[r²SCAN+rVV10] monoclinic PtSnS4 in C2/m, temp. 600 K: median phonon MFP for thermal transport = 58 nm, median v_g (heat carriers) = 3.1 km/s, median phonon lifetime (heat-carrying modes) = 15 ps